Crystal	Symmetry	Functional	Result
B2Fe2O5	P1	r2SCAN+U	electrons per atom (filled shells, Fe 3d) 6.2; band centre from the valence band top (filled shells, Fe 3d) -3.50 eV; electrons per atom (filled shells, B 2p) 1.1; band centre from the valence band top (filled shells, B 2p) -6.76 eV; electrons per atom (filled shells, O 2p) 5.1; band centre from the valence band top (filled shells, O 2p) -4.96 eV
BaSrAmHfO6	P-1	r²SCAN	electrons per atom (filled shells, Hf 5d) 1.8; band centre from the valence band top (filled shells, Hf 5d) -4.04 eV; electrons per atom (filled shells, O 2p) 5.0; band centre from the valence band top (filled shells, O 2p) -3.06 eV